{"compound": "Mn2Sb3O6Cl", "space_group": "No. 13", "method": "r2SCAN+U+rVV10", "vertical distance between the top and bottom atoms of a layer [Å]": 7.67, "interlayer spacing in the crystal [Å]": 9.84, "shortest interatomic distance between layers [Å]": 3.28}
{"compound": "Sb2O2(SO4)", "space_group": "No. 18", "method": "r2SCAN+rVV10", "vertical distance between the top and bottom atoms of a layer [Å]": 3.43, "interlayer spacing in the crystal [Å]": 4.96, "shortest interatomic distance between layers [Å]": 2.93}
{"compound": "Ge2Te3", "space_group": "No. 162", "method": "r2SCAN+rVV10", "vertical distance between the top and bottom atoms of a layer [Å]": 3.78, "layer strain upon isolation from the bulk [%]": -0.3, "interlayer spacing in the crystal [Å]": 7.08, "shortest interatomic distance between layers [Å]": 3.83}
{"compound": "LiNb2Cl6", "space_group": "No. 12", "method": "r2SCAN+rVV10", "vertical distance between the top and bottom atoms of a layer [Å]": 3.60, "interlayer spacing in the crystal [Å]": 6.29, "shortest interatomic distance between layers [Å]": 3.47}